DFT results

Formula & Symmetry & System & Method & Remark & Principal ¹⁷O hyperfine value (smallest in size) [MHz] & Principal ¹⁷O hyperfine value (middle in size) [MHz] & Principal ¹⁷O hyperfine value (largest in size) [MHz] & Core-polarization part of the isotropic ¹⁷O hyperfine coupling [MHz] \\
\hline
rutile TiO$_{2}$ & P4$_{2}$/mnm & Co$_\text{Ti}$, charge +1, spin 1, about C1 symmetry, nucleus: O with 3 Ti at 1.93 to 1.98 Å, 2.81 Å from the atom with the most spin & HSE06 & this charge is never the stable one & 0.02 & -0.33 & -5.17 & 1.34 \\